* 4H-SiC, Mg_Si-Ti_Si associate, Si_k–Si_k site pair, M(q = 0) = 2 μ_B, M(q = -1) = 1 μ_B: DD-r²SCAN (remark: the spin is unsure) transition level ε(0/−) measured from the VBM 0.77 eV, transition level ε(0/−) measured down from the CBM 2.73 eV